Computed values

According to HSE, CaGeS₂O₈ (#166) has an average volume per atom of 12 A^3/atom.